compound; symmetry; theory; result
barium chromium zirconium oxide Ba2CrZrO6; No. 139; r2SCAN+U; mean electron mass 0.80 m_e
aluminum vanadium oxide AlVO3; No. 11; r2SCAN+U; energy of formation -2.86 eV/atom